| formula | case | method | remark | result |
|---|---|---|---|---|
| breaking of the silicon-silicon bond in SiH2(OH)-SiH2OH (a molecular model of silicon) by HF under aqueous conditions | 3 further explicit waters, etchant at 1 mol/L, associative path | LC-ωPBE-D3(BJ)/SMD//B3LYP-D4 | this method missed its lab check; the change with temperature is unreliable | decadic logarithm of the Eyring–Polanyi rate per bond in s⁻¹ at 80 °C with etchant at 1 mol dm⁻³ -1.1 |
| aqueous cleavage of the Si-O bond of Si(OH)3-OB(OH)3⁻ (a cluster model of borosilicate glass) by HF with H3O⁺ | 3 further explicit waters, etchant at 1 mol/L, its parts already together, associative path | PBE0-D3(BJ)/SMD//B3LYP-D4 | this method missed its lab check; the change with temperature is unreliable | log10 of the Eyring rate constant per bond (s⁻¹) at 80 °C and 1 M preassociated etchant 4.7 |
| the aqueous cleavage of the Ge-N bond of Ge(OH)3-NHGe(OH)3 (a cluster model of the oxidised surface of a nitride of Ge) by OH⁻ | 3 further explicit waters, etchant at 1 mol/L, associative path | PBE0-D3(BJ)/SMD//B3LYP-D4 | this method missed its lab check; the change with temperature is unreliable | decadic logarithm of the Eyring–Polanyi rate per bond in s⁻¹ at 80 °C with etchant at 1 mol dm⁻³ 9.1 |
| H3O⁺-assisted hydrolysis of Si(OSiH3)2F–OSiH3 (a cluster mimicking SiO2) at the Si–O bond in water | 3 further explicit waters, etchant at 1 mol/L, associative path | ωB97M-V/C-PCM//B3LYP-D4 | this method missed its lab check; the change with temperature is unreliable; probably too high, as the hydronium must stay beside the bond | decadic logarithm of the Eyring–Polanyi rate per bond in s⁻¹ at 80 °C with etchant at 1 mol dm⁻³ -4.8; decadic logarithm of the Eyring–Polanyi rate per bond in s⁻¹ at 160 °C with etchant at 1 mol dm⁻³ -3.4 |